Simulation summary

Compound	Space group	System	Functional	Remark	Result
m-ZrO₂	-	Ag_Zr center, charge -2, spin 1/2, about C1 symmetry, nucleus: Zr with 7 O at 1.99 to 2.28 Å, 3.71 Å from the atom with the most spin	r2SCAN on HSE06 geometries	hardly checked against measurements for such a metal; the isotropic part is numerically unsure by about 3 MHz; the isotropic part lacks core polarization; in a test radical the isotropic part was over 25% off the all-electron value	isotropic ⁹¹Zr HFCC -9.93 MHz
cubic RuAl	Pm3̄m	Re diffusing by the vacancy mechanism, on Al's site, paired with a vacancy of Al	RPBE on r2SCAN geometries	not checked against measurements; the vacancy wasn't relaxed in its final electronic state; in the lowest pair an atom of Ru has filled the Al vacancy and left its own site empty	solute–vacancy binding energy (positive = attractive) 0.14 eV